Computed values

compound  space group  theory  remark  mean electron effective mass [m_e]
Mg4S3O5  R3, no. 146  LDA  doubtful  1.23
AuCuBr6  R-3, no. 148  HSE06  -  0.55
MgMnSe2  Cm, no. 8  HSE06  not the ground state  0.17
Sr2SbCl  R-3m, no. 166  PBEsol  doubtful  0.39
Cs4Na3LiSe4  I-42m  LDA  -  0.23
Ba2ZrPbO6  Fm-3m, no. 225  LDA  -  0.38
Ge2SeTe  R3m, no. 160  TASK  -  0.23
CsHgBiF6  P3, no. 143  vdW-DF3-opt1  -  2.07
MgB2GeO6  R-3, no. 148  r2SCAN  -  1.05
K2WO2F4  C2/m, no. 12  r2SCAN  doubtful  7.31
Cs3RbCu2AsP  Pm, no. 6  vdW-DF2  -  0.25
LaAuS2  Pnnm  PBEsol  -  0.33
BiGaWO6  P312  HLE17  -  0.87
PbZn3Se3Te  P3m1  HISS  -  0.90
GeSbS3  R-3, no. 148  optPBE-vdW  -  0.20
SrCaLi2HfSe5  Cm, no. 8  r²SCAN+D3(BJ)  -  0.42